Calculated properties

We ran rev-vdW-DF2 on N2 adsorbed at the (011) face of IrSi with Si termination (axis convention b < a < c) and found that its ZPE change on adsorption is 0.02 eV, its Bader charge on the adsorbate (net) is -0.03 e, its work function change upon adsorption at one adsorbate per 1.57 nm² is -0.02 eV and its highest unscaled harmonic adsorbate frequency ω_max is 2343 1/cm.

When CF3C(O)CCOH adsorbed on Ir(211) is calculated with rev-vdW-DF2, the ZPE change on adsorption is 0.04 eV, the Bader charge on the adsorbate (net) is -0.54 e, the work function change upon adsorption at one adsorbate per 1.09 nm² is 0.08 eV and the highest unscaled harmonic adsorbate frequency ω_max is 3558 1/cm.

When Ru(acac)3 adsorbed on Al-terminated RuAl(100) (acac: acetylacetonate) is calculated with rev-vdW-DF2, the ZPE change on adsorption is -0.05 eV, the Bader charge on the adsorbate (net) is -2.57 e, the work function change upon adsorption at one adsorbate per 1.61 nm² is -0.18 eV and the highest unscaled harmonic adsorbate frequency ω_max is 3103 1/cm.

When TaF4 adsorbed on N-terminated ε-TaN(10-11) is calculated with rev-vdW-DF2, the ZPE change on adsorption is 0.04 eV, the Bader charge on the adsorbate (net) is -0.80 e, the work function change upon adsorption at one adsorbate per 1.12 nm² is 0.29 eV and the highest unscaled harmonic adsorbate frequency ω_max is 625 1/cm.